With PET-OMAD-S (machine-learned potential), we obtain for Ag5AuIn2 (space group I4/mmm) an elastic stiffness coefficient c44 of 28.32 GPa, a Poisson's ratio νH in the Hill approximation of 0.401, a polycrystalline longitudinal elastic wave velocity vl of 3.330 km/s, a transverse wave speed cT in a polycrystalline solid of 1.356 km/s and a θD from elastic constants of 175.1 K.
Calculations on TaK3SeTe3 (space group No. 160) with MACE-MPA-0 (machine-learned potential) yield an elastic stiffness coefficient c44 of 6.36 GPa, a Poisson's ratio νH in the Hill approximation of 0.324, a polycrystalline longitudinal elastic wave velocity vl of 2.333 km/s, a transverse wave speed cT in a polycrystalline solid of 1.191 km/s and a θD from elastic constants of 116.5 K.
Calculations on LuKO2 (space group No. 160) with PET-OMat-S (machine-learned potential) yield an elastic stiffness coefficient c44 of 13.37 GPa and a Poisson's ratio νH in the Hill approximation of 0.295.
Calculations on Sn3HfS7Se (space group No. 160) with PET-OMat-S (machine-learned potential) yield an elastic stiffness coefficient c44 of 20.50 GPa, a Poisson's ratio νH in the Hill approximation of 0.239, a polycrystalline longitudinal elastic wave velocity vl of 3.778 km/s, a transverse wave speed cT in a polycrystalline solid of 2.214 km/s and a θD from elastic constants of 251.1 K.
Calculations on ZnCu2Cl4 (space group No. 111) with PET-OMat-S+D3(BJ) (machine-learned potential) yield an elastic stiffness coefficient c44 of 18.11 GPa, an ω_max(Γ) of the simulation cell of 280.8 cm-1, a Poisson's ratio νH in the Hill approximation of 0.351, a polycrystalline longitudinal elastic wave velocity vl of 3.503 km/s, a transverse wave speed cT in a polycrystalline solid of 1.680 km/s and a θD from elastic constants of 204.6 K.
With PET-OMat-S+D3(BJ) (machine-learned potential), we obtain for Al3BN2P2 (space group No. 115) an elastic stiffness coefficient c44 of 112.9 GPa, a Poisson's ratio νH in the Hill approximation of 0.262, a Vickers hardness (empirical model) of 12.33 GPa, a polycrystalline longitudinal elastic wave velocity vl of 9.237 km/s, a transverse wave speed cT in a polycrystalline solid of 5.248 km/s and a θD from elastic constants of 744.1 K.
With PET-OMat-S (machine-learned potential), we obtain for VRuCo2 (space group P4/mmm) an elastic stiffness coefficient c44 of 184.6 GPa, a Poisson's ratio νH in the Hill approximation of 0.257, a polycrystalline longitudinal elastic wave velocity vl of 6.636 km/s, a transverse wave speed cT in a polycrystalline solid of 3.796 km/s and a θD from elastic constants of 551.4 K.
With PET-OMat-S (machine-learned potential), we obtain for SnCuNi2 (space group No. 119) an elastic stiffness coefficient c44 of 51.65 GPa, a Poisson's ratio νH in the Hill approximation of 0.376, a polycrystalline longitudinal elastic wave velocity vl of 4.603 km/s, a transverse wave speed cT in a polycrystalline solid of 2.050 km/s and a θD from elastic constants of 290.3 K.
Calculations on NiPtCoSi3 (space group No. 160) with PET-OMat-S (machine-learned potential) yield an elastic stiffness coefficient c44 of 46.97 GPa, a Poisson's ratio νH in the Hill approximation of 0.444, a polycrystalline longitudinal elastic wave velocity vl of 4.652 km/s, a transverse wave speed cT in a polycrystalline solid of 1.475 km/s and a θD from elastic constants of 208.1 K.
With PET-OMAD-S (machine-learned potential), we obtain for VY2PO8 (space group No. 119) an elastic stiffness coefficient c44 of 52.04 GPa, a Poisson's ratio νH in the Hill approximation of 0.320, a polycrystalline longitudinal elastic wave velocity vl of 6.954 km/s, a transverse wave speed cT in a polycrystalline solid of 3.580 km/s and a θD from elastic constants of 513.8 K.
Calculations on In4MgAgLa (space group No. 123) with PET-OMAD-S (machine-learned potential) yield an elastic stiffness coefficient c44 of 30.00 GPa, an ω_max(Γ) of the simulation cell of 194.3 cm-1, an enthalpy of mixing ΔH_mix from the P4/mmm end members LaAgIn5 and LaAgMg5 of -51.94 meV atom⁻¹, a Poisson's ratio νH in the Hill approximation of 0.283, a polycrystalline longitudinal elastic wave velocity vl of 3.645 km/s and a transverse wave speed cT in a polycrystalline solid of 2.005 km/s.
With optPBE-vdW, we obtain for AgLuMg2 (space group No. 216) an elastic stiffness coefficient c44 of 38.33 GPa, a Poisson's ratio νH in the Hill approximation of 0.326, a polycrystalline longitudinal elastic wave velocity vl of 3.571 km/s, a transverse wave speed cT in a polycrystalline solid of 1.816 km/s and a θD from elastic constants of 217.1 K.
Calculations on Ta2W3C5 (space group No. 187) with SevenNet-0 (machine-learned potential) yield an elastic stiffness coefficient c44 of 103.2 GPa, a Poisson's ratio νH in the Hill approximation of 0.345, a polycrystalline longitudinal elastic wave velocity vl of 5.791 km/s, a transverse wave speed cT in a polycrystalline solid of 2.818 km/s and a θD from elastic constants of 423.0 K.
With MACE-MPA-0+D3(BJ) (machine-learned potential), we obtain for Tl2ZnSiP4 (space group No. 121) an elastic stiffness coefficient c44 of 33.93 GPa, a Poisson's ratio νH in the Hill approximation of 0.345, a polycrystalline longitudinal elastic wave velocity vl of 4.519 km/s, a transverse wave speed cT in a polycrystalline solid of 2.198 km/s and a θD from elastic constants of 260.2 K.
Calculations on IrNaS2 (space group No. 164) with PET-OMat-S (machine-learned potential) yield an elastic stiffness coefficient c44 of 23.29 GPa, a Poisson's ratio νH in the Hill approximation of 0.279, a polycrystalline longitudinal elastic wave velocity vl of 4.385 km/s, a transverse wave speed cT in a polycrystalline solid of 2.427 km/s and a θD from elastic constants of 304.8 K.
Calculations on ZnLaSbN (space group No. 160) with PBEsol yield an elastic stiffness coefficient c44 of 36.48 GPa, a free-carrier plasma energy averaged over all directions of 3.996 eV, an in-plane Drude plasma frequency of 4.822 eV, an unscreened plasma frequency along c of 1.180 eV, a mean ρ0 × λ over crystal directions of 20.15 10⁻¹⁶ Ω m² and a product of resistivity and electron mean free path in the ab plane of 14.04 10⁻¹⁶ Ω m².